Computed values

crystal  symmetry  method  result
Ca3SbF4  P4/mmm  r2SCAN+rVV10  energy width ΔE of the transparent range above the lowest plasmon resonance 1.34 eV; hyperbolic bandwidth 2.13 eV; C* 78; L* 78; a* -7; yellowness (b*) 77
orthorhombic ZrSF  Pmmn  r2SCAN+rVV10  energy width ΔE of the transparent range above the lowest plasmon resonance 1.13 eV; hyperbolic bandwidth 2.57 eV; C* 8; L* 71; a* -4; yellowness (b*) 6
hexagonal BaPtSb  P6_3/mmc  r2SCAN+rVV10  energy width ΔE of the transparent range above the lowest plasmon resonance 0.00 eV; hyperbolic bandwidth 0.45 eV; C* 11; L* 74; a* -1; yellowness (b*) 11
BaNb2O5  Pmma  r2SCAN  energy width ΔE of the transparent range above the lowest plasmon resonance 1.90 eV; hyperbolic bandwidth 0.36 eV; C* 37; L* 64; a* -3; yellowness (b*) 37
hexagonal Ba3N  P6_3/mcm  r2SCAN+D3  energy width ΔE of the transparent range above the lowest plasmon resonance 0.00 eV; hyperbolic bandwidth 0.00 eV; C* 21; L* 49; a* 4; yellowness (b*) -21
trigonal NaCu2S2  P-3m1  r2SCAN+rVV10  energy width ΔE of the transparent range above the lowest plasmon resonance 0.18 eV; hyperbolic bandwidth 0.55 eV; C* 2; a* 2; yellowness (b*) 0.00; minimum plasma energy over polarizations 1.56 eV
tetragonal AgBaO2  P4/mmm  r2SCAN+rVV10  energy width ΔE of the transparent range above the lowest plasmon resonance 0.00 eV; hyperbolic bandwidth 1.75 eV; C* 32; L* 57; a* 19; yellowness (b*) 26
orthorhombic Ca3PbSn2  Cmcm  r2SCAN  energy width ΔE of the transparent range above the lowest plasmon resonance 0.00 eV; hyperbolic bandwidth 0.00 eV; C* 1; L* 74; a* 0.00; yellowness (b*) -1
cubic LiPtIn2  Fm-3m  r2SCAN  energy width ΔE of the transparent range above the lowest plasmon resonance 1.07 eV; hyperbolic bandwidth 0.00 eV; C* 7; L* 73; a* -6; yellowness (b*) -4
tetragonal LiCa2CuSb4  P-4m2  r2SCAN+rVV10  energy width ΔE of the transparent range above the lowest plasmon resonance 0.00 eV; hyperbolic bandwidth 0.17 eV; C* 38; L* 79; a* -6; yellowness (b*) 37
monoclinic ZrICl  P2/m  r2SCAN+rVV10  energy width ΔE of the transparent range above the lowest plasmon resonance 0.00 eV; hyperbolic bandwidth 1.63 eV; C* 28; L* 68; a* 5; yellowness (b*) 27
CuBe  Pm-3m  r2SCAN+rVV10  energy width ΔE of the transparent range above the lowest plasmon resonance 0.00 eV; hyperbolic bandwidth 0.00 eV; C* 9; L* 98; a* -3; yellowness (b*) 9
cubic LiRuGa2  Fm-3m  r2SCAN  energy width ΔE of the transparent range above the lowest plasmon resonance 0.00 eV; hyperbolic bandwidth 0.00 eV; C* 2; L* 82; a* 0.00; yellowness (b*) 2
tetragonal BaMgSbAs  I4/mmm  r2SCAN+rVV10  energy width ΔE of the transparent range above the lowest plasmon resonance 0.00 eV; hyperbolic bandwidth 1.41 eV; C* 10; L* 52; a* 0.00; yellowness (b*) -10
orthorhombic ZrSBr  Pmmn  r2SCAN+rVV10  energy width ΔE of the transparent range above the lowest plasmon resonance 0.29 eV; hyperbolic bandwidth 1.91 eV; C* 21; L* 60; a* 20; yellowness (b*) 6
rhombohedral Cs2Ag3BH4  R3m  r2SCAN+rVV10  energy width ΔE of the transparent range above the lowest plasmon resonance 0.58 eV; hyperbolic bandwidth 1.46 eV; C* 25; L* 79; a* -5; yellowness (b*) 24